Calculations on the reaction O-H* + O-AlMe(OiPr)* → (O)2Al(OiPr)* + CH4 (later ligand exchange; following O-H* + AlMe2(OiPr) → O-AlMe(OiPr)* + CH4; the grafted Al is bonded to two O of the surface) on amorphous InGaZnO4 with 6.9 OH per nm² (1.16 nm² cell) with rev-vdW-DF2//r2SCAN+rVV10 (remark: not checked against measurements; one patch of a glass that a learned potential made) yield a reaction energy to the separated products of 0.76 eV, an energy change of reaction to the separated products at the most favorable site identified of 0.49 eV, a reaction energy with products still adsorbed of 0.59 eV and a desorption energy of the gaseous product of 0.17 eV.